tetragonal Ga7Ca2Ge (space group P4mm) was studied in r2SCAN, where its ΔEf equals -0.4 eV per atom.